First-principles data

## InBiSbAsSeTe₅ (space group Pm)
PBE+D3(BJ) results
mean nearest-neighbour (NN) distance of bismuth for a coordination number of 6: 3.104 Å
mean nearest-neighbour (NN) distance of indium for a coordination number of 6: 2.966 Å

## MoSeS (space group Pm), atomically thin sheet, 2L
PBE+D3(BJ) results
remark: doubtful
E_vac − E_CBM: 4.0 eV

## ordered Mg₀.₈Zn₀.₂O (space group Immm)
PBE results
remark: doubtful
hole conductivity effective mass (directional harmonic mean): 2.250 mₑ

## 6H-SiC (space group P6₃mc), N replacing C (site 2 of 3), 4.17% N doping
PBE+D3(BJ) results
remark: doubtful
computed largest eigenvalue gap in the neighborhood of the Fermi level: 1.378 eV
lab value: undoped SiC (6H, P63mc): band gap = 2.86 eV (300 K)

## ordered Sn₀.₂₅Si₀.₂₅Ge₀.₅ (space group R3m)
PBEsol results
electronic DOS in a window of about ±0.4 eV centered on the Fermi energy: 0.091 states/eV per atom

## InGaAlAs₃ (space group P3m1)
PET-OMat-S (machine-learned potential) results
remark: without LO-TO splitting
maximum zone-center phonon frequency (no LO-TO splitting): 345 1/cm

## K3NaGa6 (space group I4mm)
r2SCAN results
maximum zone-centre phonon frequency ω_max of the modelled cell: 284.5 1/cm

## alpha-ZnP₂, (001) surface, film thickness 18.4 Å
HSE06@PBE results
E_vac − E_CBM: 3.3 eV

## CuZnSn (space group Fmmm)
PBEsol results
remark: doubtful: it includes the strain energy of another functional's geometry
formation enthalpy: 0.1 eV per atom

## WC-type MoP, (11-20) surface, film thickness 8.1 Å
optB86b-vdW results
remark: doubtful: it includes the strain energy of another functional's geometry
surface energy γ: 2.8 J m⁻²

## ordered Ta₀.₅Nb₀.₅C (space group P4/mmm), (110) surface, film thickness 8.9 Å
rev-vdW-DF2 results
E_vac − E_F: 3.9 eV

## ordered Ga₀.₅Al₀.₅Sb (space group Pm)
PBEsol results
computed largest eigenvalue gap in the neighborhood of the Fermi level: 0.405 eV
computed energy separation between the highest filled and lowest empty states: 0.405 eV

## Sc₃In, slab model of the (111) surface, approximately 8 Å thick, with Al on the outermost In sites
PBE results
electronic DOS in a window of about ±0.2 eV centered on the Fermi energy: 1.496 states/eV per atom

## GeTe, slab model of the (11-20) surface, ~10 Å thick
r2SCAN results
computed E_g: 0.7 eV

## B20 CrSi, (001) surface, film thickness 11.4 Å
PBEsol results
remark: doubtful
avg. NN distance r_NN: 2.306 Å
height difference between the highest and lowest nuclei in the film: 9.996 Å
minimum distance between any two atoms: 2.214 Å

## ordered Sn₁.₅Si₁.₅N₄ (space group P-6), In replacing Si, 1 of 6 replaced
r2SCAN results
remark: doubtful
net spin magnetization integrated over the cell: 1 μ_B